Computed values

With LAK on r²SCAN geometries, we obtain for an O atom (bonded to 3 In; to 4 In without the defect; 3.77 Å from the defect) at an O vacancy (charge +2; the missing O was bonded to 2 In and 2 Zn; nearest metals Zn at 2.2 Å, In at 2.4 Å, In at 2.4 Å, Ga at 3.0 Å and Zn at 3.5 Å) in amorphous InGaZnO4 (remark: such values missed their lab check; a learned potential made the glass; includes a lasting rearrangement of the glass; the sign means little, as η is near 1) a ¹⁷O C_Q of 3.12 MHz.